At the Exact exchange alone, on PBE+U's orbitals level, cubic KPdF3 (Pm-3m, No. 221) shows a first-neighbor spin coupling at the exact-exchange-only level (positive for AFM) of -31.24 meV.